First-principles data

α-cesium chloride in Pm3̄m by PBE → volumetric mass density 3.752 g/cm^3, average nearest-neighbor distance 3.644 Å, a-axis length 4.208 Å, average nearest-neighbor distance at the 8-coordinate Cl site 3.644 Å; vs expt.: density = 3.988 g/cm³ (single crystal, 298 K), a = 4.12 Å